DFT results

Within PET-OMat-S (machine-learned potential), orthorhombic Mg$_6$Sn$_5$Bi (No. 71) is found to have an isotropic shear modulus μ (Hill approximation) of 7.39 GPa, a Young's modulus (Voigt–Reuss–Hill average) of 20.98 GPa, an isotropic Poisson ratio (VRH) of 0.420, a longitudinal acoustic velocity (polycrystalline average) of 3.169 km/s, a transverse sound velocity v$_t$ of the polycrystalline aggregate of 1.177 km/s and a Debye temperature from elastic constants of 136.8 K.